DFT results

According to EAM (force field), a (110)-oriented surface of tetragonal Pt3Au intermetallic [P4/mmm, no. 123] (film 5.9 angstroms in thickness) has a surface energy σ of 1.22 J/m^2.
According to DFT (r2SCAN), a (100)-oriented surface of tetragonal thallium manganese tin telluride (Tl2MnSnTe4) [I-42m, no. 121] (film 4.2 angstroms in thickness) (remark: not the ground state) has a surface energy σ of 0.21 J/m^2.